The initial uptake of SiH4 with no inhibitor on bare Si(100), with buckled dimers (p(2×2)) versus amorphous Al2O3 with 7.2 OH per nm² (precursor at 10 Pa) was studied in transition-state theory on rev-vdW-DF2//r2SCAN+rVV10 (no better than guessing on published processes) (remark: this method missed its lab check on sticking probabilities; first steps on ideal surfaces, not a film's selectivity; one patch of a glass that a learned potential made; the limits are for a further step that takes 1 s or no time; the slab has a lower form; this approach missed its lab check on selectivity; uptake on Al2O3 is rough), where its lower bound on log10 of the ratio of the uptake rate on bare Si to that on Al2O3 at 600 °C equals 1.2 and its upper bound on log10 of the ratio of the uptake rate on bare Si to that on Al2O3 at 600 °C equals 2.7.